Simulation summary

* monoclinic gallium oxide, V$_{Ga}$-Ca$_{Ga}$, on the Ga site with 4 O neighbours at a mean 1.84 Å and the Ga site with 4 O neighbours at a mean 1.84 Å, net spin 3 μB at charge +3 and 4 μB at charge +2: r2SCAN (remark: it has rearranged away from the named sites; the same atoms are lower as another defect; the spin is unsure; one charge is never the lowest (negative U); one charge would lose its carrier to a band; from an extrapolated curve; such values missed their lab check) relaxation energy (charge +3, from the geometry of charge +2) 3.79 eV, relaxation energy (charge +2, from the geometry of charge +3) 3.71 eV
* diamond cubic silicon (space group Fd$\bar{3}$m, #227), Pt$_{Si}$-In$_{Si}$, net spin 0 μB at charge +1 and 1 μB at charge 0: r2SCAN (remark: such values missed their lab check) relaxation energy (charge +1, from the geometry of charge 0) 0.11 eV, Huang Rhys factor (charge +1, from the geometry of charge 0) 8.8, effective phonon energy (charge +1, along the +1/0 configuration coordinate) 12 meV, relaxation energy (charge 0, from the geometry of charge +1) 0.09 eV, Huang Rhys factor (charge 0, from the geometry of charge +1) 7.4, effective phonon energy (charge 0, along the +1/0 configuration coordinate) 12 meV
* A-lanthanum oxide, C$_{O}$ center, net spin 1 μB at charge +3 and 2 μB at charge +2, in a metastable form at charge +2: r2SCAN (remark: one charge is never the lowest (negative U); from an extrapolated curve; such values missed their lab check) relaxation energy (charge +2, from the geometry of charge +3) 1.00 eV, Huang Rhys factor (charge +2, from the geometry of charge +3) 44
* zinc-blende aluminum arsenide, Ge$_{Al}$ center, net spin 0 μB at charge +1 and 1 μB at charge 0: HISS (remark: such values missed their lab check) relaxation energy (charge +1, from the geometry of charge 0) 0.25 eV, Huang Rhys factor (charge +1, from the geometry of charge 0) 9.4, effective phonon energy (charge +1, along the +1/0 configuration coordinate) 25 meV, relaxation energy (charge 0, from the geometry of charge +1) 0.22 eV, Huang Rhys factor (charge 0, from the geometry of charge +1) 9.0, effective phonon energy (charge 0, along the +1/0 configuration coordinate) 22 meV
* HZO (space group Pc, #7), S$_{O}$ center, on the O site with 2 Hf + 1 Zr neighbours at a mean 2.11 Å, net spin 1 μB at charge +1 and 0 μB at charge 0: HISS (remark: one charge is never the lowest (negative U); such values missed their lab check) relaxation energy (charge +1, from the geometry of charge 0) 1.00 eV, Huang Rhys factor (charge +1, from the geometry of charge 0) 28, effective phonon energy (charge +1, along the +1/0 configuration coordinate) 30 meV, relaxation energy (charge 0, from the geometry of charge +1) 1.07 eV, Huang Rhys factor (charge 0, from the geometry of charge +1) 30, effective phonon energy (charge 0, along the +1/0 configuration coordinate) 30 meV
* AlGa$_7$As$_8$ (space group F$\bar{4}$3m, #216), Ru$_{Ga}$ center, an ordered alloy, on the 4a site with 4 As neighbours at a mean 2.46 Å: DD-RSH-CAM (remark: unreliable, as a larger cell changes the relaxation energy greatly) relaxation energy (electron capture at charge +1) 0.17 eV, mean phonon energy (electron capture at charge +1) 23 meV
* cubic gallium phosphide, Ga$_{i}$ center, net spin 1 μB at charge +2 and 0 μB at charge +1, in a metastable form at charge +1: HISS (remark: such values missed their lab check) relaxation energy (charge +2, from the geometry of charge +1) 0.14 eV, Huang Rhys factor (charge +2, from the geometry of charge +1) 3.7, effective phonon energy (charge +2, along the +2/+1 configuration coordinate) 35 meV, relaxation energy (charge +1, from the geometry of charge +2) 0.13 eV, Huang Rhys factor (charge +1, from the geometry of charge +2) 3.4, effective phonon energy (charge +1, along the +2/+1 configuration coordinate) 35 meV
* alpha-alumina, V$_{O}$-La$_{Al}$, net spin 1 μB at charge +1 and 0 μB at charge 0: r2SCAN (remark: such values missed their lab check) relaxation energy (charge +1, from the geometry of charge 0) 1.41 eV, Huang Rhys factor (charge +1, from the geometry of charge 0) 27, effective phonon energy (charge +1, along the +1/0 configuration coordinate) 44 meV, relaxation energy (charge 0, from the geometry of charge +1) 1.38 eV, Huang Rhys factor (charge 0, from the geometry of charge +1) 26, effective phonon energy (charge 0, along the +1/0 configuration coordinate) 45 meV
* alpha-quartz silica (space group P3$_2$21, #154), H$_{i}$-F$_{O}$, net spin 1 μB at charge -1 and 0 μB at charge -2: HISS (remark: it has rearranged away from the named sites; one charge is never the lowest (negative U); the pair isn't bound at some charges; such values missed their lab check) relaxation energy (charge -1, from the geometry of charge -2) 1.92 eV, relaxation energy (charge -2, from the geometry of charge -1) 2.26 eV
* 4H-silicon carbide, C$_{i}$-Mg$_{Si}$, on the quasi-cubic site of Si, net spin 1 μB at charge -1 and 0 μB at charge -2: r2SCAN (remark: such values missed their lab check) relaxation energy (charge -1, from the geometry of charge -2) 0.46 eV, Huang Rhys factor (charge -1, from the geometry of charge -2) 6.3, effective phonon energy (charge -1, along the -1/-2 configuration coordinate) 67 meV, relaxation energy (charge -2, from the geometry of charge -1) 0.45 eV, Huang Rhys factor (charge -2, from the geometry of charge -1) 6.1, effective phonon energy (charge -2, along the -1/-2 configuration coordinate) 68 meV
* germanium-I, Sr$_{Ge}$ center: HSE06 (remark: an unsure finite-size correction; not converged with the cell's size; a charge may not be stable; unreliable, as a larger cell changes the relaxation energy greatly; this method missed its lab check on levels) relaxation energy (electron capture at charge -1) 0.31 eV
* anatase (titanium dioxide), Cu$_{Ti}$ center, net spin 3 μB at charge 0 and 2 μB at charge -1: HSE06 (remark: the same atoms are lower as another defect; from an extrapolated curve; such values missed their lab check) relaxation energy (charge 0, from the geometry of charge -1) 1.08 eV, Huang Rhys factor (charge 0, from the geometry of charge -1) 26